DFT results

Crystal; Space group; System; Functional; Energy measured from that of the R-3 ordering with an unlike-pair fraction of 67% [meV atom⁻¹]
Sc2InGaO6; R3; R3 order with 33% unlike pairs; r2SCAN; -2.607